Simulation summary

Formula	Symmetry	Case	Method	Remark	Result
monoclinic In₃Au₂Sb₂P₃	Cm	-	PBEsol	-	density of states within about 0.4 eV of the Fermi energy 0.460 states/eV per atom
Mn2Fe2Ni	Cm	-	optPBE-vdW	-	density of states within about 0.4 eV of the Fermi energy 1.479 states/eV per atom
monoclinic Ag₁₀Te₄SeS	C2	-	PBEsol	-	density of states within about 0.4 eV of the Fermi energy 0.353 states/eV per atom; alloy formation enthalpy from the C2/c parent compounds Ag₅Te₂Se and Ag₅Te₂S -0.048 meV atom⁻¹
tetragonal Nb₇Mo	I4/mmm	substitutional rhenium on the molybdenum site, 1 out of 4	PBEsol	-	density of states within about 0.4 eV of the Fermi energy 1.194 states/eV per atom
hexagonal ZrTe	P6̄m2	-	LDA	-	density of states within about 0.4 eV of the Fermi energy 0.298 states/eV per atom
Pd3AgCu2	P4/mmm	neutral Ag vacancy, 24-atom cell	r2SCAN	doubtful	density of states within about 0.4 eV of the Fermi energy 1.113 states/eV per atom
cubic Nb₆IrNi	Pm3̄	substitutional gold on the iridium site, 1 out of 4	LDA	-	density of states within about 0.4 eV of the Fermi energy 0.995 states/eV per atom
1T-TaS2	P-3m1	-	r²SCAN+D3(BJ)-ATM	-	density of states within about 0.4 eV of the Fermi energy 0.461 states/eV per atom
Mo3WS6	Pm	-	SOGGA11	-	density of states within about 0.4 eV of the Fermi energy 0.391 states/eV per atom; alloy formation enthalpy from the P21/m parent compounds Mo₂S₃ and W₂S₃ -7.711 meV atom⁻¹
tetragonal Y₈Ge₅Te	I4̄	substitutional nickel on the germanium site (site 1 of 2), 1 out of 10	PBEsol	-	density of states within about 0.4 eV of the Fermi energy 0.628 states/eV per atom
hcp Al	P63/mmc	Pt substituting for Al, 1 in 36	PBEsol	doubtful	density of states within about 0.4 eV of the Fermi energy 0.380 states/eV per atom
orthorhombic LaNi₄Si	Cmmm	neutral silicon-site vacancy, supercell of 36 atoms	r2SCAN	-	density of states within about 0.4 eV of the Fermi energy 0.583 states/eV per atom
In2Ir2O7	Fd-3m	-	r2SCAN	-	density of states within about 0.4 eV of the Fermi energy 0.607 states/eV per atom; arithmetic mean of the Voigt and Reuss shear moduli 93.96 GPa; VRH Young's modulus 246.1 GPa; C11 356.0 GPa; C12 145.1 GPa; C44 86.99 GPa
tetragonal Ti₃Se₂	I4/mmm	substitutional phosphorus on the selenium site, 1 out of 10	rVV10	-	density of states within about 0.4 eV of the Fermi energy 0.748 states/eV per atom
NbSeI	F-43m	-	PBEsol	-	density of states within about 0.4 eV of the Fermi energy 0.664 states/eV per atom
orthorhombic Pd₄Cu₅	Immm	neutral antisite copper on the palladium sublattice, supercell of 27 atoms	LDA	-	density of states within about 0.4 eV of the Fermi energy 0.522 states/eV per atom
tetragonal Fe₄Co₃Pd	I4/mmm	-	HSE12s	-	density of states within about 0.4 eV of the Fermi energy 0.377 states/eV per atom; spin polarisation in the vicinity of the Fermi level -45.07 %; largest local spin magnetic moment μ_spin 3.555 μB
γ-Nb₄N₃	I4/mmm	substitutional boron on the nitrogen site (site 2 of 2), 1 out of 15	PBEsol	-	density of states within about 0.4 eV of the Fermi energy 0.430 states/eV per atom
trigonal Si₃C	P3̄m1	-	r2SCAN	-	density of states within about 0.4 eV of the Fermi energy 0.158 states/eV per atom
monoclinic Pd₆Ag₅Sn	P2/m	-	HSE06	-	density of states within about 0.4 eV of the Fermi energy 0.206 states/eV per atom
trigonal Ir₃Rh₅Co₈	P3m1	substitutional copper on the cobalt site (site 8 of 8), doped with 12.5% copper	r²SCAN+rVV10	-	density of states within about 0.4 eV of the Fermi energy 0.939 states/eV per atom; spin polarisation in the vicinity of the Fermi level -26.54 %; net spin magnetisation per cell 15.35 μB; largest local spin magnetic moment μ_spin 2.135 μB
tetragonal Ta₅Sb₄	I4/m	neutral antisite tantalum on the antimony sublattice, supercell of 27 atoms	r²SCAN+SOC	-	density of states within about 0.4 eV of the Fermi energy 0.467 states/eV per atom
tetragonal ordered PuSb₀.₅P₀.₅	P4/mmm	-	HSE12s	-	density of states within about 0.4 eV of the Fermi energy 0.601 states/eV per atom; spin polarisation in the vicinity of the Fermi level 90.13 %; largest local spin magnetic moment μ_spin 4.777 μB
tetragonal MnNi₂	I4₁/amd	-	HSE06	-	density of states within about 0.4 eV of the Fermi energy 0.356 states/eV per atom; spin polarisation in the vicinity of the Fermi level -50.28 %; largest local spin magnetic moment μ_spin 3.849 μB